DFT results

## Ag1 Au5 Hg1 In1 Mg4 (space group P2/m)
GGA-PBEsol results
incompressibility: 95 GPa